DFT results

WC gives cubic CoGaRe2 [F-43m] (remark: doubtful: it includes the strain energy of another functional's geometry) a heat of formation of 0.13 eV per atom. PBEsol predicts that hexagonal I2MgZn [P63/mmc] has a heat of formation of -0.60 eV per atom. PET-OMat-S (machine-learned potential) gives tetragonal GaHf2In [P4/mmm] a heat of formation of -0.29 eV per atom. PBEsol gives trigonal CoIrO6Y [P312] (remark: not the ground state) a heat of formation of -1.64 eV per atom. HSE06 gives MgZn3Se4 [P-43m] a heat of formation of -1.00 eV per atom. PET-OMat-S (machine-learned potential) gives orthorhombic AlNbTi [Imma] a heat of formation of -0.14 eV per atom. PBEsol gives antiperovskite OSnSr3 [Pm-3m] a heat of formation of -1.58 eV per atom. vdW-DF gives K3H2F [I4/mmm] a heat of formation of -1.32 eV per atom.